Task: estimate the r2SCAN result for Mo2GaC (space group C2/m).
Answer: average Mo-site bond length (3 nearest neighbors) 2.105 Å